Calculated properties

- Zr3GeO8 in Pmmm: PET-MAD-S 1.6 (machine-learned potential) lowest ω$_{opt}$(Γ) (< 0 if imaginary) 61.47 cm-1
- TaSiC2 in P3m1: SCAN (remark: doubtful: it includes the strain energy of another functional's geometry) formation enthalpy 0.39 eV per atom
- WCo6 in I4/mmm: PET-OMat-S (machine-learned potential) V/N 11.6 Å^3/atom
- monoclinic AsAl$_2$BN$_4$ in Pm, under biaxial strain of +1.5% in the (001) plane, other dimensions fixed: PBE hole effective mass m$_h$* harmonically averaged over directions 1.344 m_e, E$_{strain}$ 6.451 meV per atom, average in-plane stress (tensile positive) 7.025 GPa
- rhombohedral ScBiAl$_2$O$_6$ in R32: PBE (remark: doubtful: it includes the strain energy of another functional's geometry) formation enthalpy -2.60 eV per atom
- tetragonal TiSi$_4$C$_5$ in I$\bar{4}$m2: GFN1-xTB (tight binding) (remark: doubtful) conduction-band effective mass 5.27 m_e
- trigonal Sc$_2$InN$_3$ in P$\bar{3}$m1: PBE (remark: without LO-TO splitting) top zone-centre optical mode 602 cm-1
- Ge9C in Cm, -1.5% biaxial strain in the (010) plane: PBEsol first-shell C bond distance (max.) 2.185 Å, strain along the (010) plane normal 0.865 %
- tetragonal GeSi$_2$ in I$\bar{4}$m2: Tersoff (force field) (remark: without LO-TO splitting) top zone-centre optical mode 514 cm-1
- trigonal SnPtS$_4$ in P$\bar{3}$m1, +1% equibiaxial strain in (0001): PBE+D3(BJ) (remark: doubtful) hole effective mass m$_h$* harmonically averaged over directions 1.150 m_e
- hexagonal ScBi$_2$AlO$_6$ in P$\bar{6}$m2: PBE mass density 6.906 g/cc, average nearest-neighbor distance ⟨d$_{NN}$⟩ 2.064 Å, cell parameter a 3.610 Å, lattice parameter c 12.48 Å, ⟨d$_{NN}$⟩ (Bi site, 6-fold coordination) 2.390 Å
- orthorhombic KNaGeAs$_2$ in Ima2: PBE V/N 29.2 Å^3/atom